Simulation summary

When Al2ScN3 [P3m1] (+4.5% strain applied along the [1-100] axis) is calculated with HSE03, the computed electronic band gap is 4.20 eV.

When Al7N2P3As2 [Imm2] (+2% strain applied along the [001] axis) is calculated with PET-OMat-S (machine-learned potential), the V/N is 18.0 Å3/atom.

As measured, HfO2 (phase not stated) has a band gap of 5.8 eV (approximate). We ran HSE06@PBE on cubic HfO2 [Fm-3m] and found that its computed electronic band gap is 5.60 eV.

We ran RPBE on BaLaFe2O6 [Fm-3m] (alternating spin-up and spin-down (111) planes) and found that its near-Fermi-level density of states (DOS, window half-width ≈ 0.2 eV) is 0.306 states/eV per atom, its maximum atom-resolved spin moment is 3.326 Bohr magnetons and its total energy with respect to the ferromagnetically initialised solution is 127.9 meV per Fe atom.